We ran r²SCAN+rVV10 on r²SCAN geometries on an additional copper atom in the amorphous HfAl2O5 matrix (q = +1, midgap Fermi level, mean over the most stable site in each supercell) (remark: not checked against measurements; a learned potential made the glass; the glass settled further in some cells) and found that its heat of solution relative to bulk Cu is 0.71 eV and its E_sol (ref. free Cu atom) is -3.43 eV.

We ran HSE06 hybrid DFT on silicon-site zinc in β-trisilicon tetranitride (spin state with total moment 1 μB for defect charge -1 and 0 μB for defect charge -2) and found that its E(−/2−) - E_VBM is 1.48 eV and its E_CBM - E(−/2−) is 4.28 eV.

We ran ωB97M-V//ωB97X-D3(BJ) on dissociative ionization of gas-phase ZrCl2Br by electron impact to give ZrClBr⁺ + Cl + 2e⁻ (remark: not checked against measurements) and found that its thermochemical threshold at 0 K is 12.43 eV.

When Mo(CO)6 adsorbed on a full inhibitor layer of HCOOH (bound by HCOOH + OH* → CHO2* + H2O; 4.1 per nm²) on amorphous SiO2 with 4.1 OH/nm² (1.45 nm² slab cell, gas phase at 10 Pa) is calculated with transition-state theory on r²SCAN+rVV10 (remark: not checked against measurements; one patch of a glass that a learned potential made; the slab has a lower form; with estimated vibrations), the base-10 logarithm of the equilibrium fractional coverage of the intact adsorbate at 250 °C, without reactions is -8.1.